DFT results

PBEsol+DMFT at 600 K with a fixed double counting, paramagnetic run on Ni2MnSe3 (Pmmn, No. 59), double counting: fixed, kelvin: 600 finished: charge gap of the paramagnetic DMFT solution = 0.0 eV, long-time local moment from DMFT = 3.20 μB, equal-time local moment from DMFT = 3.51 μB
r²SCAN+DMFT at 600 K with a fixed double counting, paramagnetic run on Ti3CoB (Pm-3m, No. 221), double counting: fixed, bands: r2scan, kelvin: 600 finished: charge gap of the paramagnetic DMFT solution = 0.0 eV, effective mass enhancement from dynamical mean-field theory = 1.39, Sommerfeld coefficient γ per formula unit from DMFT = 27.9 mJ/(mol K²), largest long-lived local moment of the paramagnet along a single axis from dynamical mean-field theory = 0.54 μB, largest instantaneous local magnetic moment along one axis from DMFT = 1.56 μB
r²SCAN+DMFT at 600 K with a fixed double counting, paramagnetic run on LaCo3Ga2 (P6/mmm, No. 191), double counting: fixed, bands: r2scan, kelvin: 600 finished: charge gap of the paramagnetic DMFT solution = 0.0 eV, largest long-lived local moment of the paramagnet along a single axis from dynamical mean-field theory = 0.31 μB, largest instantaneous local magnetic moment along one axis from DMFT = 1.45 μB
r²SCAN+DMFT at 600 K with a fixed double counting, paramagnetic run on ThFeC (P42/mmc, No. 131), double counting: fixed, bands: r2scan, kelvin: 600 finished: charge gap of the paramagnetic DMFT solution = 0.0 eV, largest long-lived local moment of the paramagnet along a single axis from dynamical mean-field theory = 0.86 μB, largest instantaneous local magnetic moment along one axis from DMFT = 1.90 μB
r²SCAN+DMFT at 600 K with a fixed double counting, paramagnetic run on Ni3Si2 (Cmcm), double counting: fixed, bands: r2scan, kelvin: 600 finished: charge gap of the paramagnetic DMFT solution = 0.0 eV, effective mass enhancement from dynamical mean-field theory = 1.17
r²SCAN+DMFT at 600 K with a fixed double counting, paramagnetic run on Zr6MnRu3Al2O2 (R-3m, No. 166), double counting: fixed, bands: r2scan, kelvin: 600 finished: charge gap of the paramagnetic DMFT solution = 0.0 eV, largest instantaneous local magnetic moment along one axis from DMFT = 2.45 μB
PBEsol+DMFT at 600 K with a fixed double counting, paramagnetic run on CoRhSi (Cmcm, No. 63), double counting: fixed, bands: pbesol, kelvin: 600 finished: charge gap of the paramagnetic DMFT solution = 0.0 eV, effective mass enhancement from dynamical mean-field theory = 1.90, Sommerfeld coefficient γ per formula unit from DMFT = 13.4 mJ/(mol K²), largest long-lived local moment of the paramagnet along a single axis from dynamical mean-field theory = 0.50 μB, largest instantaneous local magnetic moment along one axis from DMFT = 1.46 μB
r²SCAN+DMFT at 600 K with a fixed double counting, paramagnetic run on Chevrel-phase Mo3S4 finished: charge gap of the paramagnetic DMFT solution = 0.0 eV, effective mass enhancement from dynamical mean-field theory = 1.09; vs expt.: band gap 0 eV (Mo6PbS8 type, a metal, no gap)
PBEsol+DMFT at 600 K with a fixed double counting, paramagnetic run on Fe3N3H2 (Cm, No. 8), double counting: fixed, bands: pbesol, kelvin: 600 finished: charge gap of the paramagnetic DMFT solution = 0.0 eV, largest long-lived local moment of the paramagnet along a single axis from dynamical mean-field theory = 2.95 μB, largest instantaneous local magnetic moment along one axis from DMFT = 3.17 μB
r²SCAN+DMFT at 600 K with a fixed double counting, paramagnetic run on HfFe3As4 (Pm), double counting: fixed, bands: r2scan, kelvin: 600 finished: charge gap of the paramagnetic DMFT solution = 0.0 eV, largest long-lived local moment of the paramagnet along a single axis from dynamical mean-field theory = 1.14 μB, largest instantaneous local magnetic moment along one axis from DMFT = 2.02 μB
PBEsol+DMFT at 600 K with a fixed double counting, paramagnetic run on MnAl2 (I4/mmm, No. 139), double counting: fixed, bands: pbesol, kelvin: 600 finished: charge gap of the paramagnetic DMFT solution = 0.0 eV, effective mass enhancement from dynamical mean-field theory = 2.87, Sommerfeld coefficient γ per formula unit from DMFT = 38.0 mJ/(mol K²), largest long-lived local moment of the paramagnet along a single axis from dynamical mean-field theory = 1.48 μB, largest instantaneous local magnetic moment along one axis from DMFT = 2.36 μB
PBEsol+DMFT at 600 K with a fixed double counting, paramagnetic run on Cr2ZnC (P63/mmc, No. 194), double counting: fixed, bands: pbesol, kelvin: 600 finished: charge gap of the paramagnetic DMFT solution = 0.0 eV, effective mass enhancement from dynamical mean-field theory = 1.50, Sommerfeld coefficient γ per formula unit from DMFT = 16.7 mJ/(mol K²), largest long-lived local moment of the paramagnet along a single axis from dynamical mean-field theory = 0.50 μB, largest instantaneous local magnetic moment along one axis from DMFT = 2.05 μB
r²SCAN+DMFT at 600 K with a fixed double counting, paramagnetic run on Mn2CuBe7Al2 (R-3m, No. 166), double counting: fixed, bands: r2scan, kelvin: 600 finished: charge gap of the paramagnetic DMFT solution = 0.0 eV, largest long-lived local moment of the paramagnet along a single axis from dynamical mean-field theory = 0.60 μB, largest instantaneous local magnetic moment along one axis from DMFT = 2.00 μB
r²SCAN+DMFT at 600 K with a fixed double counting, paramagnetic run on Ti2NbCr3Ge3 (Amm2, No. 38), double counting: fixed, bands: r2scan, kelvin: 600 finished: charge gap of the paramagnetic DMFT solution = 0.0 eV, largest long-lived local moment of the paramagnet along a single axis from dynamical mean-field theory = 1.27 μB, largest instantaneous local magnetic moment along one axis from DMFT = 2.36 μB
PBEsol+DMFT at 600 K with J = 0.44 eV, paramagnetic run on SrCoN (P42/mmc, No. 131), j: 0.44, double counting: following, bands: pbesol, kelvin: 600 finished: charge gap of the paramagnetic DMFT solution = 0.0 eV, effective mass enhancement from dynamical mean-field theory = 2.88, Sommerfeld coefficient γ per formula unit from DMFT = 25.6 mJ/(mol K²), largest long-lived local moment of the paramagnet along a single axis from dynamical mean-field theory = 0.89 μB, largest instantaneous local magnetic moment along one axis from DMFT = 1.54 μB
r²SCAN+DMFT at 600 K with a fixed double counting, paramagnetic run on Heusler Ir2MnAl (Fm-3m, No. 225), double counting: fixed, kelvin: 600 finished: charge gap of the paramagnetic DMFT solution = 0.0 eV, largest long-lived local moment of the paramagnet along a single axis from dynamical mean-field theory = 3.65 μB, largest instantaneous local magnetic moment along one axis from DMFT = 3.80 μB
PBEsol+DMFT at 1200 K with a fixed double counting, paramagnetic run on Heusler Co2MnSi (Fm-3m, No. 225), double counting: fixed, kelvin: 1200 finished: charge gap of the paramagnetic DMFT solution = 0.0 eV, largest long-lived local moment of the paramagnet along a single axis from dynamical mean-field theory = 3.20 μB, largest instantaneous local magnetic moment along one axis from DMFT = 3.40 μB; vs expt.: Co2MnSi (full-Heusler, Fm-3m): band gap 0 eV (metallic, no gap)
PBEsol+DMFT at 600 K with a fixed double counting, paramagnetic run on ScNb3Fe8 (R3m, No. 160) finished: charge gap of the paramagnetic DMFT solution = 0.0 eV, effective mass enhancement from dynamical mean-field theory = 2.16, Sommerfeld coefficient γ per formula unit from DMFT = 122.6 mJ/(mol K²), largest instantaneous local magnetic moment along one axis from DMFT = 2.04 μB, largest long-lived local moment of the paramagnet along a single axis from dynamical mean-field theory = 0.93 μB
r²SCAN+DMFT at 600 K with a fixed double counting, paramagnetic run on Ta2NbFe4Al (P4/mmm, No. 123), double counting: fixed, bands: r2scan, kelvin: 600 finished: charge gap of the paramagnetic DMFT solution = 0.0 eV, largest long-lived local moment of the paramagnet along a single axis from dynamical mean-field theory = 0.50 μB
r²SCAN+DMFT at 600 K with a fixed double counting, paramagnetic run on Ca2Fe3IrGe4 (P1), double counting: fixed, bands: r2scan, kelvin: 600 finished: charge gap of the paramagnetic DMFT solution = 0.0 eV, largest long-lived local moment of the paramagnet along a single axis from dynamical mean-field theory = 1.36 μB, largest instantaneous local magnetic moment along one axis from DMFT = 2.13 μB
r²SCAN+DMFT at 600 K with a fixed double counting, paramagnetic run on Fe2Rh3Si (C2/m, No. 12) finished: charge gap of the paramagnetic DMFT solution = 0.0 eV, largest instantaneous local magnetic moment along one axis from DMFT = 2.88 μB, largest long-lived local moment of the paramagnet along a single axis from dynamical mean-field theory = 2.68 μB
r²SCAN+DMFT at 600 K with a fixed double counting, paramagnetic run on Co3NiAlSi3 (R3, No. 146), double counting: fixed, bands: r2scan, kelvin: 600 finished: charge gap of the paramagnetic DMFT solution = 0.0 eV, effective mass enhancement from dynamical mean-field theory = 1.27, Sommerfeld coefficient γ per formula unit from DMFT = 2.6 mJ/(mol K²), largest long-lived local moment of the paramagnet along a single axis from dynamical mean-field theory = 0.07 μB, largest instantaneous local magnetic moment along one axis from DMFT = 1.28 μB
r²SCAN+DMFT at 600 K with a fixed double counting, paramagnetic run on CoRu3 (P-3m1, No. 164), double counting: fixed, bands: r2scan, kelvin: 600 finished: charge gap of the paramagnetic DMFT solution = 0.0 eV, largest long-lived local moment of the paramagnet along a single axis from dynamical mean-field theory = 0.80 μB
r²SCAN+DMFT at 600 K with a fixed double counting, paramagnetic run on Zr6RuO (P-1, No. 2) finished: charge gap of the paramagnetic DMFT solution = 0.0 eV, effective mass enhancement from dynamical mean-field theory = 1.01, Sommerfeld coefficient γ per formula unit from DMFT = 9.3 mJ/(mol K²), equal-time local moment from DMFT = 1.47 μB, long-time local moment from DMFT = 0.03 μB